DFT (r2SCAN) run on AlCu2Pt(100) surface in #119, 7.5 Å film finished: WF = 4.65 eV
hybrid DFT (HSE06) run on BaGaPt(100) surface in #129, 9.3 Å film finished: WF = 2.78 eV
HISS run on HfNb2Sb(001) surface in #63, 3.6 Å film finished: WF = 3.54 eV
DFT (r2SCAN) run on VPtS2Se2 in C2/m, sheet, 2 layers finished: WF = 5.71 eV